When PbB2O3F2 (space group P31m) (at 300 K) is calculated with r2SCAN, the lattice thermal conductivity κ_L of an individual 100 nm crystallite along the a axis is 7.1 W/(m K), the κ_L along b in a single 100 nm grain is 7.1 W/(m K) and the lattice thermal conductivity along the c axis within a single 100 nm grain is 1.8 W/(m K). We ran r2SCAN on hexagonal Al5C3N (space group P63/mmc) (absolute temperature 300 K) and found that its lattice thermal conductivity κ_L of an individual 100 nm crystallite along the a axis is 12 W/(m K), its κ_L along b in a single 100 nm grain is 12 W/(m K) and its lattice thermal conductivity along the c axis within a single 100 nm grain is 8.8 W/(m K). We ran r2SCAN on BaZnOS (space group Cmcm) (at 600 K) and found that its lattice thermal conductivity κ_L of an individual 100 nm crystallite along the a axis is 1.4 W/(m K), its κ_L along b in a single 100 nm grain is 0.96 W/(m K) and its lattice thermal conductivity along the c axis within a single 100 nm grain is 1.7 W/(m K). When tetragonal KAlTe2 (potassium aluminum telluride) (space group I4/mcm) (absolute temperature 600 K) is calculated with r²SCAN+rVV10, the lattice thermal conductivity κ_L of an individual 100 nm crystallite along the a axis is 0.50 W/(m K), the κ_L along b in a single 100 nm grain is 0.50 W/(m K) and the lattice thermal conductivity along the c axis within a single 100 nm grain is 1.8 W/(m K). We ran r²SCAN+U on monoclinic Cr4OF11 (space group C2) (absolute temperature 300 K) and found that its lattice thermal conductivity κ_L of an individual 100 nm crystallite along the a axis is 11 W/(m K), its κ_L along b in a single 100 nm grain is 8.5 W/(m K) and its lattice thermal conductivity along the c axis within a single 100 nm grain is 7.5 W/(m K). We ran r2SCAN on rhombohedral Rb4MgF6 (rubidium magnesium fluoride) (space group R-3c) (absolute temperature 300 K) and found that its lattice thermal conductivity κ_L of an individual 100 nm crystallite along the a axis is 0.74 W/(m K), its κ_L along b in a single 100 nm grain is 0.74 W/(m K) and its lattice thermal conductivity along the c axis within a single 100 nm grain is 1.0 W/(m K). When monoclinic Na2ZnGeO4 (space group Pc) (absolute temperature 600 K) is calculated with r2SCAN, the lattice thermal conductivity κ_L of an individual 100 nm crystallite along the a axis is 2.7 W/(m K), the κ_L along b in a single 100 nm grain is 2.0 W/(m K) and the lattice thermal conductivity along the c axis within a single 100 nm grain is 2.9 W/(m K). We ran r²SCAN+rVV10 on CrTeSe4 (space group C2/m) (at 300 K) and found that its lattice thermal conductivity κ_L of an individual 100 nm crystallite along the a axis is 2.0 W/(m K), its κ_L along b in a single 100 nm grain is 8.6 W/(m K) and its lattice thermal conductivity along the c axis within a single 100 nm grain is 6.5 W/(m K). When hexagonal BaGeTeO6 (space group P-6c2) (absolute temperature 600 K) is calculated with r2SCAN, the lattice thermal conductivity κ_L of an individual 100 nm crystallite along the a axis is 4.4 W/(m K), the κ_L along b in a single 100 nm grain is 4.4 W/(m K) and the lattice thermal conductivity along the c axis within a single 100 nm grain is 2.1 W/(m K). When monoclinic Cs2Sn3Sb2S10 (space group P21/c) (absolute temperature 300 K) is calculated with r²SCAN+rVV10, the lattice thermal conductivity κ_L of an individual 100 nm crystallite along the a axis is 0.43 W/(m K), the κ_L along b in a single 100 nm grain is 0.36 W/(m K) and the lattice thermal conductivity along the c axis within a single 100 nm grain is 0.65 W/(m K). We ran r²SCAN+rVV10 on monoclinic Ba2Mg2P3 (barium magnesium phosphide) (space group C2/m) (absolute temperature 600 K) and found that its lattice thermal conductivity κ_L of an individual 100 nm crystallite along the a axis is 1.0 W/(m K), its κ_L along b in a single 100 nm grain is 1.6 W/(m K) and its lattice thermal conductivity along the c axis within a single 100 nm grain is 0.97 W/(m K). When HfSnS4 (space group P2/m) (at 600 K) is calculated with r²SCAN+rVV10, the lattice thermal conductivity κ_L of an individual 100 nm crystallite along the a axis is 1.7 W/(m K), the κ_L along b in a single 100 nm grain is 3.1 W/(m K) and the lattice thermal conductivity along the c axis within a single 100 nm grain is 0.49 W/(m K). When PbVO3 (space group P4mm) (at 600 K) is calculated with r²SCAN+U, the lattice thermal conductivity κ_L of an individual 100 nm crystallite along the a axis is 4.4 W/(m K), the κ_L along b in a single 100 nm grain is 4.4 W/(m K) and the lattice thermal conductivity along the c axis within a single 100 nm grain is 2.3 W/(m K). When monoclinic AgIrCl6 (silver iridium chloride) (space group C2) (absolute temperature 300 K) is calculated with r²SCAN+rVV10, the lattice thermal conductivity κ_L of an individual 100 nm crystallite along the a axis is 1.2 W/(m K), the κ_L along b in a single 100 nm grain is 1.1 W/(m K) and the lattice thermal conductivity along the c axis within a single 100 nm grain is 0.57 W/(m K). When tetragonal Ba2Fe2OS2F2 (space group I4/mmm) (absolute temperature 300 K) is calculated with r2SCAN, the lattice thermal conductivity κ_L of an individual 100 nm crystallite along the a axis is 2.9 W/(m K), the κ_L along b in a single 100 nm grain is 2.9 W/(m K) and the lattice thermal conductivity along the c axis within a single 100 nm grain is 1.2 W/(m K). We ran r²SCAN+rVV10 on orthorhombic ordered Mg0.5Cd0.5Se (space group Pmc21) (absolute temperature 300 K) and found that its lattice thermal conductivity κ_L of an individual 100 nm crystallite along the a axis is 3.6 W/(m K), its κ_L along b in a single 100 nm grain is 2.5 W/(m K) and its lattice thermal conductivity along the c axis within a single 100 nm grain is 2.7 W/(m K).